Simulation summary

formula; space group; case; method; remark; result
rock-salt TiN; Fm-3m; -; DFT (PBEsol); doubtful: the k-mesh, or the interpolation on it, may be too coarse; density of states N(E) averaged over approximately EF ± 0.4 eV 0.412 states/eV per atom
tetragonal titanium niobium nitride (Ti3NbN4); P4/mmm; neutral N vacancy (next to 1 Nb and 5 Ti), supercell of 32 atoms; DFT (PBE); -; density of states N(E) averaged over approximately EF ± 0.4 eV 0.456 states/eV per atom
rhombohedral magnesium tin antimonide (MgSnSb2); R3m; neutral interstitial Cu atom, supercell of 28 atoms; DFT (PBEsol); -; density of states N(E) averaged over approximately EF ± 0.4 eV 0.235 states/eV per atom
A15 SnZr3; Pm-3n; -; TPSS; -; density of states N(E) averaged over approximately EF ± 0.4 eV 1.248 states/eV per atom
tetragonal Na3In intermetallic; I4/mmm; neutral interstitial N atom, supercell of 32 atoms; DFT (PBEsol); -; density of states N(E) averaged over approximately EF ± 0.4 eV 0.476 states/eV per atom
tetragonal WMo2 intermetallic; I4/mmm; Ta-on-Mo substitution, site fraction 1/18; DFT (PBEsol); -; density of states N(E) averaged over approximately EF ± 0.4 eV 0.568 states/eV per atom
B2 AuMg; -; -; r2SCAN meta-GGA; doubtful; density of states N(E) averaged over approximately EF ± 0.4 eV 0.300 states/eV per atom
TiCoSi; Pnma; -; RPBE; -; density of states N(E) averaged over approximately EF ± 0.4 eV 0.781 states/eV per atom
orthorhombic HfO5Se3Ta3; Pmm2; -; DFT-LDA; -; density of states N(E) averaged over approximately EF ± 0.4 eV 0.382 states/eV per atom
tetragonal Th8Cd3Cu intermetallic; P422; -; r²SCAN+SOC; -; density of states N(E) averaged over approximately EF ± 0.4 eV 1.120 states/eV per atom
B2 CoFe; -; -; DFT (PBE); doubtful; "density of states N(E) averaged over approximately EF ± 0.4 eV 0.694 states/eV per atom; degree of spin polarisation around EF -54.82 %"
tetragonal WSi2; I4/mmm; neutral N interstitial, under -1.2% of biaxial strain in the (001) plane, 27-atom cell; DFT (PBEsol); -; density of states N(E) averaged over approximately EF ± 0.4 eV 0.152 states/eV per atom
cubic zirconium titanium nitride (ZrTi3N4); Pm-3m; vanadium-on-Zr substitution, site fraction 1/4; r²SCAN+rVV10; -; density of states N(E) averaged over approximately EF ± 0.4 eV 0.425 states/eV per atom
SnC2Si9; Cm; -; GFN1-xTB (tight binding); -; density of states N(E) averaged over approximately EF ± 0.4 eV 0.322 states/eV per atom
CuAu-type BiLi; -; Zn-on-Li substitution, Zn doping level: 6.25%; r2SCAN meta-GGA; doubtful: differences from other cells or methods may come from unequal k-meshes, smearings or other settings; density of states N(E) averaged over approximately EF ± 0.4 eV 0.328 states/eV per atom
orthorhombic niobium tungsten iridium oxide (NbWIr2O8); Cmmm; neutral O vacancy (next to 2 Ir and 1 Nb), supercell of 24 atoms; optB88-vdW; -; density of states N(E) averaged over approximately EF ± 0.4 eV 0.331 states/eV per atom
trigonal Ge2PbSi; P3m1; neutral Pb vacancy (next to 3 Ge and 1 Si), supercell of 32 atoms; DFT (PBEsol); doubtful; density of states N(E) averaged over approximately EF ± 0.4 eV 0.274 states/eV per atom
orthorhombic GeSi5W3; Fmm2; -; r2SCAN meta-GGA; -; density of states N(E) averaged over approximately EF ± 0.4 eV 0.113 states/eV per atom
monoclinic hafnium trialuminide (HfAl3); C2/m; -; revPBE; -; density of states N(E) averaged over approximately EF ± 0.4 eV 0.268 states/eV per atom
cubic TaV4Mo intermetallic; F-43m; Nb-on-vanadium substitution, site fraction 1/16; r2SCAN meta-GGA; doubtful: the average over energy may be far from the value at the Fermi level itself, and can even change the other way; density of states N(E) averaged over approximately EF ± 0.4 eV 0.587 states/eV per atom
tetragonal NiCuAl2 intermetallic; P4/mmm; neutral Cu antisite on the Ni site, supercell of 32 atoms; DFT (PBE); -; density of states N(E) averaged over approximately EF ± 0.4 eV 0.230 states/eV per atom
rock-salt LaTe; Fm-3m; Sc substituting for La, 1 in 16; DFT (PBE); -; density of states N(E) averaged over approximately EF ± 0.4 eV 0.759 states/eV per atom
trigonal MoS2Se2Ti; P3m1; Bi-on-Ti substitution, site fraction 1/4; rev-vdW-DF2; -; density of states N(E) averaged over approximately EF ± 0.4 eV 0.318 states/eV per atom
hexagonal CaFeOS; P6_3mc; -; DFT-LDA; not the ground state; "density of states N(E) averaged over approximately EF ± 0.4 eV 0.650 states/eV per atom; degree of spin polarisation around EF -71.26 %; largest local magnetic moment (spin contribution) 3.350 μ_B"